When ordered MgI$_{0.5}$Cl$_{1.5}$ (P$\bar{3}$m1) is calculated with r²SCAN+rVV10, the quadrupole coupling size (Cl) is 6.39 MHz and the highest NQR line (Cl) is 3.44 MHz.
We ran r²SCAN on Ba$_{2}$Au$_{3}$InAl$_{4}$ (P$\bar{4}$m2) and found that its electrons per atom (filled shells, In 5p) is 2.4, its band centre from the Fermi level (filled shells, In 5p) is -3.01 eV, its electrons per atom (filled shells, Al 3p) is 2.4 and its band centre from the Fermi level (filled shells, Al 3p) is -2.71 eV.
We ran r²SCAN on Ba$_{2}$RhIrGa$_{6}$ (C2/m) and found that its electrons per atom (filled shells, Ba 5p) is 5.9, its band centre from the Fermi level (filled shells, Ba 5p) is -13.99 eV, its electrons per atom (filled shells, Rh 4d) is 8.4, its band centre from the Fermi level (filled shells, Rh 4d) is -3.03 eV, its electrons per atom (filled shells, Ir 5d) is 8.1 and its band centre from the Fermi level (filled shells, Ir 5d) is -3.21 eV.
When ordered Zr$_{0.5}$Ti$_{0.5}$O$_{2}$ (C2/m) is calculated with r²SCAN, the bulk over shear modulus is 3.53, the longitudinal sound speed is 7.58 km/s, the transverse sound speed is 3.43 km/s, the mean sound speed is 3.87 km/s, the Debye temperature is 486 K and the minimum lattice thermal conductivity is 1.4 W/(m K).
When NdNiGa$_{2}$ (Cmmm) is calculated with r²SCAN, the electrons per atom (filled shells, Nd 5d) is 2.1, the band centre from the Fermi level (filled shells, Nd 5d) is -2.16 eV, the electrons per atom (filled shells, Ni 3d) is 8.8, the band centre from the Fermi level (filled shells, Ni 3d) is -1.94 eV, the electrons per atom (filled shells, Ga 4s) is 1.1 and the band centre from the Fermi level (filled shells, Ga 4s) is -6.54 eV.
We ran r²SCAN on NaHoS$_{2}$ (R$\bar{3}$m) and found that its bulk over shear modulus is 1.47, its longitudinal sound speed is 4.55 km/s, its transverse sound speed is 2.72 km/s, its mean sound speed is 3.01 km/s, its Debye temperature is 318 K and its minimum lattice thermal conductivity is 0.70 W/(m K).
When ordered Ba$_{0.5}$Sr$_{0.5}$Sn (Cmcm) is calculated with r²SCAN, the mean Bader charge (Ba) is 1.16 e, the mean Bader charge (Sr) is 1.34 e and the mean Bader charge (Sn) is -1.25 e.
When MgPdAs (F$\bar{4}$3m) is calculated with r²SCAN, the states at the Fermi level is 0.46 per eV per atom.